DFT results

formula & symmetry & case & functional & separation of the tantalum–oxygen neighbours most extended by the load when sheared to 0% strain [Å] \\
\hline
KTaO3 & Pm-3m & cubic perovskite structure, in shear on (110) along [1-10], other stresses relaxed & r2SCAN meta-GGA & 1.995 \\